Computed values

We ran PET-MAD-S 1.6 (machine-learned potential) on ordered Y2S2Te0.5Se0.5 in C2/m, No. 12 and found that its formation energy from the elements is -2.3 eV atom⁻¹.

We ran MACE-MPA-0 (machine-learned potential) on SrLiO2 in P4/mmm, No. 123 and found that its formation energy from the elements is -2.0 eV atom⁻¹.

When Li2ScGaTe4 in I-4, No. 82 is calculated with SCAN+rVV10, the formation energy from the elements is -0.9 eV atom⁻¹.

When Ba2Au in P-3m1 is calculated with WC, the formation energy from the elements is -0.4 eV atom⁻¹.

We ran DFT-r2SCAN on ordered Ga0.6Al0.4P0.2Sb0.8 in R3m, No. 160 and found that its formation energy from the elements is -0.2 eV atom⁻¹.

We ran DFT-HSE06 on TaPtAl in I4mm and found that its formation energy from the elements is -0.8 eV atom⁻¹.

We ran DFT-HSE06 on ordered Mg0.2Hg0.8Se0.6Te0.4 in R3m, No. 160 and found that its formation energy from the elements is -0.5 eV atom⁻¹.

We ran HSE06+D3(BJ) on SbAsOS2 in Cmc21 and found that its formation energy from the elements is -0.5 eV atom⁻¹.

We ran PET-MAD-S 1.6 (machine-learned potential) on Sn3Si6C in Cm, No. 8 and found that its formation energy from the elements is 0.3 eV atom⁻¹.

When Hg2Zn4SeTe5 in P3m1 is calculated with PET-OMAD-S (machine-learned potential), the formation energy from the elements is -0.3 eV atom⁻¹.

When TiPtGe in P-6m2 is calculated with SevenNet-l3i5 (machine-learned potential), the formation energy from the elements is -0.7 eV atom⁻¹.

When Ge3S4Te2 in P-3m1, No. 164 is calculated with rVV10, the formation energy from the elements is -0.2 eV atom⁻¹.